Calculated properties

Cs2RbLuH6 in Fm-3m | DFT (r2SCAN) | volume 22.7 Å³ per atom